Calculated properties

Lu2MnO3(CN2) in P-6m2, No. 187 was studied in HSE06, where its computed band gap equals 2.51 eV.